The reaction B-N + HF → B-F + H-N of one molecule with one B-N bond in Si₂₈B₂₄N₅₄C₈H₁₀ model of amorphous SiBCN with 8 at.% hydrogen (at one 1.45 Å bond picked for a low transition state and for a low product, with the attacked B bonded to 3 N, and the leaving N to 1 H and 2 B at angles of 104° and 118° to the bond) was studied in rev-vdW-DF2 on r2SCAN+rVV10 geometries (remark: not checked against measurements; the glass is a bond-switching model; this glass's gap and easiest reactions may be those of defects), where its pre-reactive complex energy relative to the separated reactants (free molecule and empty glass) equals -0.66 eV.

the dissociation of adsorbed SiH₂F into adsorbed SiH₂ and F on Ir(211) was studied in RPBE//rev-vdW-DF2 (remark: not checked against measurements; a pose with a barely broken bond is lower), where its reaction energy at infinite separation of the adsorbed species equals 0.35 eV.